DD-PBE0 on HSE06 geometries gives a substitutional chromium impurity at the gallium site (Cr$_{Ga}$) in wurtzite GaN (P6$_3$mc, #186) (charge -1, spin 2, about C3v symmetry, nucleus: N with 3 Ga at 1.92 Å and 1 Cr at 2.02 Å, 2.02 Å from the atom with the most spin) a ¹⁴N Fermi contact hyperfine constant of -3.01 MHz, a ¹⁴N anisotropic hyperfine constant b (A∥ = a + 2b) of -0.36 MHz, a ¹⁴N quadrupole coupling constant e²qQ/h of -1.05 MHz and a site spin magnetisation (Voronoi-cell integration) of 0.027 electrons.

DD-PBE0 on HSE06 geometries gives a substitutional scandium impurity at the aluminum site adjacent to a hydrogen interstitial defect (Sc$_{Al}$–H$_{i}$) in w-AlN (charge 0, spin 1/2, about Cs symmetry, nucleus: N with 4 Al at 1.88 to 1.91 Å, 2.33 Å from the atom with the most spin) (remark: this charge is never the stable one) a ¹⁴N Fermi contact hyperfine constant of 7.47 MHz, a ¹⁴N anisotropic hyperfine constant b (A∥ = a + 2b) of 3.05 MHz, a ¹⁴N quadrupole coupling constant e²qQ/h of 0.07 MHz and a site spin magnetisation (Voronoi-cell integration) of 0.054 electrons.

DD-PBE0 on HSE06 geometries predicts that a substitutional boron impurity at the silicon site adjacent to a substitutional hafnium impurity at the silicon site (B$_{Si}$–Hf$_{Si}$) in β-Si$_3$N$_4$ (P6$_3$/m, #176) (charge 0, spin 1/2, about Cs symmetry, nucleus: N with 1 B at 1.56 Å and 2 Si at 1.73 to 1.74 Å, 2.5 Å from the atom with the most spin, mean of 2 alike) has a ¹⁴N Fermi contact hyperfine constant of 4.85 MHz, a ¹⁴N anisotropic hyperfine constant b (A∥ = a + 2b) of 2.67 MHz, a ¹⁴N quadrupole coupling constant e²qQ/h of -2.46 MHz and a site spin magnetisation (Voronoi-cell integration) of 0.045 electrons.

r²SCAN on HSE06 geometries predicts that a substitutional oxygen impurity at the nitrogen site adjacent to a boron vacancy defect (O$_{N}$–Vac$_{B}$) in h-BN (P6$_3$/mmc, #194) (at the measured lattice, charge -1, spin 1/2, about C2v symmetry, nucleus: N with 3 B at 1.44 to 1.49 Å, 2.47 Å from the atom with the most spin, mean of 2 alike) (remark: in a test radical the isotropic part was over 25% off the all-electron value) has a ¹⁴N Fermi contact hyperfine constant of 9.23 MHz and a ¹⁴N anisotropic hyperfine constant b (A∥ = a + 2b) of 1.41 MHz.